Computed values

Within r²SCAN+rVV10, the (112) Cu2LaSb2 surface in P4/nmm is found to have a WF of 3.92 eV.
Within r²SCAN+rVV10, the (301) TaW8 surface in I4/mmm is found to have a WF of 4.90 eV.
the (001) Pd3Pt2 surface in I4/mmm was studied in DFT (PBEsol), where its WF equals 5.20 eV.
Within DFT (r2SCAN), the (301) BaCd4Ge2 surface in P42/mnm is found to have a WF of 3.35 eV.
Within DFT (r2SCAN), the (211) CuN2Sr2 surface in I4/mmm is found to have a WF of 2.38 eV.
The (101) surface of Hf2Sn in Pnma was studied in DFT (r2SCAN), where its WF equals 4.16 eV.
Within DFT (r2SCAN), the (103) AsNd5Se4 surface in Immm is found to have a WF of 2.62 eV.
the (10-14) AsPtY surface in P63/mmc was studied in r²SCAN+rVV10, where its WF equals 3.93 eV.
Within DFT (r2SCAN), the (311) surface of Sc2O in Fd-3m is found to have a WF of 3.18 eV.
the (10-2) HfN6Ta3 surface in P21/m was studied in DFT (r2SCAN), where its WF equals 3.64 eV.
Within DFT (r2SCAN), the (101) C5Ti4Zr surface in C2/m is found to have a WF of 4.46 eV.
The (110) surface of NbSn in P213 was studied in DFT (r2SCAN), where its WF equals 4.24 eV.
Within DFT (r2SCAN), the (011) La2Rh surface in Pnma is found to have a WF of 2.54 eV.
the (110) CoZr2 surface in I4/mcm was studied in DFT (r2SCAN), where its WF equals 3.43 eV.
Within DFT (PBEsol), the (001) C3Mo2Ti2 surface in C2/m is found to have a WF of 3.83 eV.
the (001) In8Mg2Ni surface in P4/mmm (ISPIN = 1) was studied in DFT (r2SCAN), where its WF equals 4.06 eV.